DFT results

We ran rev-vdW-DF2 on Cu_Mn in H2MnO2 [C2/m] (1 in 6) and found that its a is 5.674 angstrom, its b is 3.308 angstrom, its c-axis lattice parameter is 4.610 angstrom, its mean dopant-site bond length (CN = 6) is 2.202 angstrom and its ΔV/V (per-atom volumes) is -1.475 %.

We ran PBEsol on Ni_Li (site 3 of 3) in Li4H8O4Br3Cl [Pm] (12.5% Ni) and found that its total spin magnetic moment of the cell is 1 μ_B and its largest local spin magnetic moment μ_spin is 0.873 μ_B.

We ran LDA on 1T-PtSe2 [P-3m1] and found that its density of states N(E) averaged over approximately E_F ± 0.2 eV is 0.248 states/eV per atom.

We ran LDA on a SnGe2O6(001) slab [C2/c] (7.9 Å film) and found that its E_vac − E_CBM is 6.46 eV.

We ran PBE+D3(BJ) on Ge2MoCrTe6 [R3] and found that its density of states N(E) averaged over approximately E_F ± 0.2 eV is 0.346 states/eV per atom, its spin polarization near E_F is 9.73 % and its largest local spin magnetic moment μ_spin is 2.804 μ_B.

We ran LDA on TaRuO4 [Cmmm] and found that its a is 6.430 angstrom, its b is 6.538 angstrom, its c-axis lattice parameter is 3.091 angstrom, its density ρ is 8.843 g/cm^3, its avg. NN distance r_NN is 1.984 angstrom and its minimum nearest-neighbour distance is 1.974 angstrom.

We ran PBE0@PBE on Na3PSe4 [P-421c] and found that its calculated smallest valence-to-conduction band gap at the same k-point is 2.745 eV.

When Bi substituting for Mo in MoNbSe4 [P-6m2] (1 in 4) is calculated with GFN1-xTB (tight binding) (remark: doubtful: it relaxed to a cell whose proportions differ from the given one's by over 8%), the density of states N(E) averaged over approximately E_F ± 0.4 eV is 0.741 states/eV per atom.

We ran SevenNet-0 (machine-learned potential) on InGaN2 [P-4m2] and found that its V/N is 13.8 Å³ per atom.

When P substituting for O (6-fold site) in hexagonal La2O3 [P-3m1] (under +1.5% of biaxial strain in the (0001) plane, 1 in 18) is calculated with PBEsol (remark: doubtful), the largest local spin magnetic moment μ_spin is 0.259 μ_B.

When TiPtSe2Te2 [P3m1] is calculated with PBE+D3(BJ), the density of states N(E) averaged over approximately E_F ± 0.2 eV is 0.377 states/eV per atom.

When MoNbN2 [P-6m2] is calculated with PBEsol (remark: doubtful), the density of states N(E) averaged over approximately E_F ± 0.4 eV is 0.456 states/eV per atom.